Simulation summary

aminated m-HfO2(001) with 3.8 bridging NH2/nm² and 3.8 bridging OH/nm², Hf atom (in C6H18HfN3; bonded to 3 N, and to N and 2 O of the surface) of the adsorbed product of the step N-H* + Hf(NMe2)4 → N-Hf(NMe2)3* + HNMe2, surface coverage 0.95 nm⁻² by PBEsol ΔSCF on r²SCAN+rVV10 geometries (remark: not checked against measurements; the surface is metastable, as it has a lower form; the product may have lower forms; less sure for a transition metal in a compound) => core-level Hf 4f7/2 binding-energy shift (relative to Hf bonded to 4 N in gaseous Hf(NMe2)4) -0.40 eV